Simulation summary

Calculations on Rb$_{2}$SrZn$_{2}$Se$_{4}$ (C2/m, #12) with MACE-MPA-0 (machine-learned potential) yield a volume of 30.7 Å³ per atom.
Calculations on ZrTiO$_{4}$ (Pmn2$_{1}$, #31) with DFT-r2SCAN yield a volume of 12.8 Å³ per atom.
Calculations on ZnCd3Te4 (P-43m) with Stillinger-Weber (force field) yield a volume of 32.5 Å³ per atom.
With DFT-r2SCAN, we obtain for SnSi$_{4}$C (Imm2, #44) a volume of 18.5 Å³ per atom.
Calculations on Li2SiSe3 (Cmc21) with DFT-r2SCAN yield a volume of 23.2 Å³ per atom.
Calculations on BiLaO$_{3}$ (R3c, #161) with DFT-HSE06 yield a volume of 17.7 Å³ per atom.
Calculations on SrReO$_{3}$ (C2/m, #12) with MACE-MPA-0 (machine-learned potential) yield a volume of 16.0 Å³ per atom.
With MACE-MPA-0 (machine-learned potential), we obtain for Zr$_{2}$ScRhCu$_{2}$Al$_{3}$ (Amm2, #38) a volume of 17.2 Å³ per atom.
Calculations on Cs$_{3}$K$_{3}$TeS$_{2}$Se$_{3}$ (R3, #146) with DFT-r2SCAN yield a volume of 40.5 Å³ per atom.
With DFT-r2SCAN, we obtain for Sr$_{4}$PoS$_{3}$ (Pm-3m, #221) a volume of 31.0 Å³ per atom.
Calculations on Mg$_{2}$AgGaS$_{4}$ (I-42m, #121) with DFT (LDA) yield a volume of 21.2 Å³ per atom.
Calculations on CsNaSb (I4/mmm, #139) with r2SCAN+rVV10 yield a volume of 41.0 Å³ per atom.
Calculations on PoBiBr (P3m1) with r2SCAN+D3(BJ) yield a volume of 35.9 Å³ per atom.
With r2SCAN+SOC, we obtain for ZrIn3 (I4/mmm) a volume of 22.3 Å³ per atom.
Calculations on Zr$_{6}$Fe$_{7}$ (R-3m, #166) with DFT-PBEsol yield a volume of 15.1 Å³ per atom.
With DFT-r2SCAN, we obtain for Ca6SnSiO2 (I4/mmm) a volume of 21.7 Å³ per atom.
Calculations on Cu$_{3}$AgZn$_{2}$Ge$_{2}$Se$_{8}$ (C2, #5) with PET-OMat-S (machine-learned potential) yield a volume of 23.3 Å³ per atom.
Calculations on TiCuNiAl (F-43m, #216) with DFT-PBEsol yield a volume of 12.8 Å³ per atom.
With DFT-r2SCAN, we obtain for Hf3TiN (Amm2) a volume of 17.6 Å³ per atom.
With MS-PBEl, we obtain for HfZrAg$_{2}$ (Cmm2, #35) a volume of 19.5 Å³ per atom.
Calculations on Ti$_{3}$S$_{4}$Te$_{2}$ (C2/m, #12) with HSE06+D3(BJ) yield a volume of 21.0 Å³ per atom.
Calculations on CdAlBiTe (Cm, #8) with DFT-HSE06 yield a volume of 33.5 Å³ per atom.
With MACE-MPA-0 (machine-learned potential), we obtain for NbVSb$_{4}$ (Cm, #8) a volume of 22.0 Å³ per atom.
With DFT-r2SCAN, we obtain for YAgSe$_{2}$ (P2/m, #10) a volume of 26.3 Å³ per atom.